{"compound": "cubic ZnS(110) deposited on Cu₂GeS₃(010)", "method": "r²SCAN+rVV10", "ideal work of separation [J/m^2]": 1.31, "d_min (film–substrate) [Å]": 2.28, "interfacial dipole [eV]": -0.469}